Computed values

Zr4AlB7 [P-6m2] by PET-OMAD-S (machine-learned potential) (remark: doubtful: the cell and its end members may not have kept one structure) → mixing energy relative to ZrB<sub>2</sub> and ZrAl<sub>2</sub> in the P6/mmm structure 153.5 meV per atom
hexagonal Zr<sub>4</sub>Al<sub>5</sub>B<sub>3</sub> (zirconium aluminum boride) [P-6m2, no. 187] by DFT-PBEsol (remark: doubtful: the cell and its end members may not have kept one structure) → mixing energy relative to ZrB<sub>2</sub> and ZrAl<sub>2</sub> in the P6/mmm structure 294.5 meV per atom